Simulation summary

Compound	Space group	System	Method	Result
WMoS$_{4}$	-	atomically thin sheet, at the lattice parameters of WMoSe$_{4}$	HSE06@PBE	CBM depth below vacuum 4.41 eV
WMoN$_{2}$	Imm2, no. 44	uniaxial strain ε = +2.4% along [010]	PBE	a-axis lattice constant 2.854 angstrom; cell length b 5.896 angstrom; lattice parameter c 14.84 angstrom; mass density 12.28 g cm⁻³; mean NN distance 2.191 angstrom; minimum distance from N to its nearest neighbors 2.174 angstrom